{"formula": "Ru", "sg": "No. 194", "case": "substitutional niobium", "xc": "r²SCAN + defect scattering theory", "residual resistivity in the dilute limit (averaged over directions) [μΩ cm per at.%]": 2.60, "residual resistivity in the dilute limit (along a) [μΩ cm per at.%]": 2.79, "residual resistivity in the dilute limit (along c) [μΩ cm per at.%]": 2.21}
{"formula": "GaAs (F-43m) with Zn on 6.25% of the Ga sites (1.4×10²¹ cm⁻³)", "case": "periodic array of neutral dopants, at the undoped r2SCAN lattice, no spin-orbit coupling", "xc": "HSE06 on r²SCAN geometries", "remark": "not checked against measurements", "band velocity relative to the undoped band's (corrected for the array's band folding, at the Fermi surface)": 1, "spectral weight kept by the unfolded band (at the Fermi surface) [%]": 91, "share of the band on Zn (at the Fermi surface) [%]": 3.5, "share of the band on the replaced atom before doping (at the Fermi surface) [%]": 1.8}
{"formula": "TiCl2 + F⁻ channel of DEA to gaseous TiFCl2", "xc": "ωB97M-V//ωB97X-D3(BJ)", "remark": "not checked against measurements", "thermochemical threshold energy at 0 K [eV]": 2.64}
{"formula": "gas-phase reaction MoOBr → MoBr + O", "xc": "ωB97M(2)//PBE0-D3(BJ)", "remark": "not checked against measurements", "reaction enthalpy at 298 K [kJ/mol]": 627.8}